Simulation summary

Mg₆TeSe₅ [C2/m, no. 12] by HSE06 => theoretical smallest direct gap 1.769 eV, hole mass (harmonic mean over directions) 0.374 m_e
Hf₂ZrTaW₄Si₄ [Amm2, no. 38] by PBEsol => elastic Debye temperature 394.2 K
NbCo4Pt [F-43m] by PBEsol => volume 12 Å³ per atom
2H delafossite copper(I) chromite, spins parallel by WC => net magnetic moment 0.8 μB per atom